Computed values

amorphous InGaZnO4 of low density (5.24 g/cm³), O atom (bonded to 2 Ga and 1 Zn; 3.71 Å from the defect) at an O vacancy holding one H (charge +1; as H on metal; the missing O was bonded to 1 In, 2 Ga and 1 Zn; nearest metals Ga at 2.0 Å, Ga at 2.0 Å, Zn at 2.1 Å, In at 2.4 Å and Zn at 3.7 Å)
functional: r²SCAN
remark: not checked against measurements; a learned potential made the glass; the structure isn't a minimum in HSE06; without the cell's charged background, about 0.2 eV higher per unit of positive charge; with the core hole its sign may differ
initial-state O 1s binding-energy shift (relative to its element's mean in the defect-free film): -0.25 eV
initial-state O 1s binding-energy shift (relative to the same atom without the defect): -0.17 eV

amorphous indium gallium zinc oxide with an atomic ratio of In:Ga:Zn = 1:2:1, O atom (neighbours Ga at 1.88 Å (which has 4 O), Zn at 2.03 Å (4 O), Zn at 2.05 Å (4 O); 3.58 Å from the defect) at an O vacancy (charge +2; the missing O was bonded to 1 In and 2 Ga; nearest metals In at 1.8 Å, Ga at 2.1 Å, Ga at 2.9 Å, Zn at 3.2 Å and Ga at 3.3 Å)
functional: r²SCAN
remark: not checked against measurements; a learned potential made the glass; without the cell's charged background, about 0.2 eV higher per unit of positive charge; with the core hole its sign may differ
initial-state O 1s binding-energy shift (relative to its element's mean in the defect-free film): 0.72 eV
initial-state O 1s binding-energy shift (relative to the same atom without the defect): 1.01 eV

amorphous In2O3, O atom (bonded to 4 In; 3.48 Å from the defect) at interstitial H (charge -1; as a hydroxyl; nearest metals In at 2.9 Å, In at 2.9 Å, In at 2.9 Å, In at 3.0 Å and In at 3.0 Å)
functional: r²SCAN
remark: not checked against measurements; a learned potential made the glass; it may ionize in a larger cell; metals trap two of the electrons, and in HSE06 such forms are almost never as stable as charge +1; includes a lasting rearrangement of the glass; without the cell's charged background, about 0.2 eV higher per unit of positive charge; with the core hole its sign may differ
initial-state O 1s binding-energy shift (relative to its element's mean in the defect-free film): 0.37 eV
initial-state O 1s binding-energy shift (relative to the same atom without the defect): 0.04 eV

In-Ga-O in the amorphous phase (In:Ga at. ratio 2:1), O atom (bonded to 1 In and 2 Ga; 3.72 Å from the defect) at interstitial H (charge -1; as a hydroxyl; nearest metals Ga at 2.4 Å, In at 2.6 Å, In at 2.6 Å, Ga at 2.8 Å and In at 2.9 Å)
functional: r²SCAN
remark: not checked against measurements; a learned potential made the glass; metals trap two of the electrons, and in HSE06 such forms are almost never as stable as charge +1; without the cell's charged background, about 0.2 eV higher per unit of positive charge; with the core hole its sign may differ
initial-state O 1s binding-energy shift (relative to its element's mean in the defect-free film): 0.46 eV
initial-state O 1s binding-energy shift (relative to the same atom without the defect): 0.25 eV

amorphous indium gallium zinc oxide with an atomic ratio of In:Ga:Zn = 2:1:1, O atom (bonded to 2 Ga; to 1 In and 2 Ga without the defect; 2.58 Å from the defect) at an O vacancy holding one H (charge -1; as H on metal; the missing O was bonded to 1 In, 1 Ga and 1 Zn; nearest metals In at 2.2 Å, In at 2.6 Å, Ga at 3.3 Å, Zn at 3.6 Å and Ga at 3.8 Å)
functional: r²SCAN
remark: not checked against measurements; a learned potential made the glass; it may ionize in a larger cell; metals trap two of the electrons, and in HSE06 such forms are almost never as stable as charge +1; includes a lasting rearrangement of the glass; without the cell's charged background, about 0.2 eV higher per unit of positive charge; with the core hole its sign may differ
initial-state O 1s binding-energy shift (relative to its element's mean in the defect-free film): -0.90 eV
initial-state O 1s binding-energy shift (relative to the same atom without the defect): -0.77 eV

amorphous In-Ga-Zn oxide (In:Ga:Zn = 2:1:3), O atom (bonded to 4 In; 2.73 Å from the defect) at an O vacancy holding two H (charge +2; as one H on metal and a hydroxyl; the missing O was bonded to 1 In and 2 Zn; nearest metals Zn at 1.9 Å, In at 2.2 Å, Zn at 2.4 Å, In at 3.1 Å and Zn at 3.6 Å)
functional: r²SCAN
remark: not checked against measurements; a learned potential made the glass; without the cell's charged background, about 0.2 eV higher per unit of positive charge; with the core hole its sign may differ
initial-state O 1s binding-energy shift (relative to its element's mean in the defect-free film): 0.52 eV
initial-state O 1s binding-energy shift (relative to the same atom without the defect): 0.44 eV